{"compound": "Ta₃RuN", "space_group": "Cmcm", "method": "r2SCAN", "remark": "elastically unstable", "elastic constant C44 [GPa]": -15.4, "elastic constant C55 [GPa]": 127, "elastic constant C66 [GPa]": 139}
{"compound": "Ca₈Au₂Ga", "space_group": "Cm", "method": "r2SCAN", "DOS at the Fermi level [per eV per atom]": 0.56}
{"compound": "C₁₀H₁₂N₂O₈S₂", "space_group": "P-1", "method": "r²SCAN+rVV10", "mean Bader atomic volume of carbon [Å^3]": 10.6, "mean Bader atomic volume of hydrogen [Å^3]": 5.3, "mean Bader atomic volume of oxygen [Å^3]": 16.7, "mean Bader atomic volume of nitrogen [Å^3]": 12.7, "mean Bader atomic volume of sulfur [Å^3]": 3.9}
{"compound": "Mg₃₀FeSnO₃₂", "space_group": "P4/mmm", "method": "r²SCAN+U", "calculated E_gap with SO coupling [eV]": 2.27}
{"compound": "HfFeGe₂", "space_group": "Pbam", "method": "r2SCAN", "volume [A^3/atom]": 15.5}
{"compound": "K₄HgNp₃O₁₂", "space_group": "Im-3m", "method": "r2SCAN", "total magnetic moment per atom [μB per atom]": 0.00}
{"compound": "LaGeBO₅", "space_group": "P3₁", "method": "r2SCAN", "bulk modulus B [GPa]": 143}
{"compound": "BaLa2Cr2O7", "space_group": "I4/mmm", "method": "r²SCAN+U", "Vzz(Ba) [×10²¹ V/m²]": 8.25, "asymmetry parameter of the electric field gradient at Ba": 0.00, "unsigned quadrupole coupling constant (QCC) of Ba [MHz]": 47.1, "max. NQR freq. (Ba) [MHz]": 23.5, "Vzz(La) [×10²¹ V/m²]": -13.3, "asymmetry parameter of the electric field gradient at La": 0.00}
{"compound": "Y₈P₃NS₃", "space_group": "R-3m", "method": "r2SCAN", "worst-axis resistivity scaling figure of merit ρ0 × λ [×10⁻¹⁶ Ω m²]": 24.4}
{"compound": "Sc3Rh2In3", "space_group": "P-62m", "method": "r2SCAN", "partial DOS of Sc 3d states at EF per eV and Sc atom": 0.60, "partial DOS of Rh 4d states at EF per eV and Rh atom": 0.39, "partial DOS of In 5s states at EF per eV and In atom": 0.031, "partial DOS of In 5p states at EF per eV and In atom": 0.47}
{"compound": "Sr2ZnGa2", "space_group": "C2/m", "method": "r2SCAN", "mean Bader atomic volume of strontium [Å^3]": 21.6, "mean Bader atomic volume of zinc [Å^3]": 23.8, "mean Bader atomic volume of gallium [Å^3]": 32.2}
{"compound": "Fr₂CeAg₂Te₄", "space_group": "C2/m", "method": "r²SCAN+rVV10", "hole effective mass along the b axis [mₑ]": 0.40, "effective hole mass parallel to a [mₑ]": 3.5}